Simulation summary

compound; symmetry; system; functional; mean outward shift of the defect site's first shell of neighbours [Å]; largest shift of a host atom [Å]
Ti₄CoCu₃; I4mm, no. 107; neutral titanium vacancy defect (VTi) (site 2 of 3), 32-atom host supercell; DFT-r2SCAN; -0.090; 0.363